Simulation summary

At the r²SCAN+rVV10 level, GeS (Cmcm) shows a nearest neighbours (Ge–S) of 2.35 Å. At the r2SCAN level, Al4Ti2Y (I4/mmm) shows a nearest neighbours (Al–Al) of 2.67 Å, a nearest neighbours (Ti–Ti) of 2.74 Å and a nearest neighbours (Y–Al) of 2.96 Å. At the r²SCAN+rVV10 level, Sc4SbTe3 (I4/mmm) shows a nearest neighbours (Sc–Sb) of 2.84 Å and a nearest neighbours (Sc–Te) of 2.93 Å. At the r²SCAN+rVV10 level, Al2P2Se6 (R3) shows a nearest neighbours (P–Se) of 2.26 Å, a nearest neighbours (P–P) of 2.30 Å and a nearest neighbours (Al–Se) of 2.48 Å. According to r²SCAN+U, VMg3O4 (P2/c) has a nearest neighbours (Mg–O) of 2.07 Å and a nearest neighbours (V–O) of 2.15 Å. At the r2SCAN level, ZnMgO2 (R-3m) shows a nearest neighbours (Mg–O) of 2.10 Å and a nearest neighbours (Zn–O) of 2.14 Å. At the r2SCAN level, Ta7BiO19 (P-6c2) shows a nearest neighbours (Ta–O) of 1.91 Å and a nearest neighbours (Bi–O) of 2.43 Å. At the r2SCAN level, Ni4Nb5P4 (I4/m) shows a nearest neighbours (Ni–P) of 2.20 Å and a nearest neighbours (Nb–P) of 2.58 Å. According to r2SCAN, Sr2GeO4 (P2_1/c) has a nearest neighbours (Ge–O) of 1.73 Å and a nearest neighbours (Sr–O) of 2.38 Å. According to r2SCAN, cubic ZrPbO3 has a nearest neighbours (Zr–O) of 2.08 Å and a nearest neighbours (Pb–O) of 2.94 Å. According to r2SCAN, Ru2Gd5O12 (C2/m) has a nearest neighbours (Ru–O) of 1.93 Å and a nearest neighbours (Gd–O) of 2.30 Å. According to r2SCAN, Sn3Ce (Pm-3m) has a nearest neighbours (Ce–Sn) of 3.35 Å.